{"compound": "ScCoNi2B2", "space_group": "#66", "method": "r²SCAN", "remark": "doubtful: the cell and its end members may not have kept one structure", "ΔH_mix relative to ScCo3B2 (P6/mmm) and ScNi3B2 (P6/mmm) [meV atom⁻¹]": -19.05}
{"compound": "Sc2Co5NiB4", "space_group": "#65", "method": "MACE-MPA-0 (machine-learned potential)", "remark": "doubtful: the cell and its end members may not have kept one structure", "ΔH_mix relative to ScCo3B2 (P6/mmm) and ScNi3B2 (P6/mmm) [meV atom⁻¹]": -6.809}